According to r²SCAN, an O atom (bonded to 2 In, 1 Ga and 1 Zn; 3.11 Å from the defect) at an O vacancy (charge +2; the missing O was bonded to 2 In and 2 Zn; nearest metals In at 2.0 Å, Zn at 2.5 Å, In at 2.6 Å, Zn at 3.1 Å and Zn at 3.3 Å) in low-density amorphous InGaZnO4 (5.53 g/cm³) (remark: not checked against measurements; a learned potential made the glass; includes a lasting rearrangement of the glass; without the cell's charged background, about 0.2 eV higher per unit of positive charge; with the core hole its sign may differ) has an O 1s XPS binding energy shift (initial-state approximation) referenced to the mean of all O sites in the defect-free film of 0.13 eV and an initial-state O 1s core-level shift (CLS) from the same atom's binding energy in the pristine structure of -0.32 eV.